First-principles data

orthorhombic Ag2SnTe2S [Cmc2_1], (100)-oriented surface by DD-RSH-CAM, as a correction to r2SCAN+rVV10 => DD-RSH-CAM ionization potential 5.28 eV, DD-RSH-CAM electron affinity 4.44 eV
HgZn2S3 [Cc] by HSE06 with spin-orbit coupling where it matters, averaged at 300 K, over all directions => average hole effective mass (HSE06) 0.83 mₑ
pyrochlore Bi2Sn2O7 by r2SCAN => modulus of rigidity 80 GPa, Young modulus 208 GPa
orthorhombic Sc3VO6 [Ibca] by r2SCAN+U => theoretical direct band gap 1.66 eV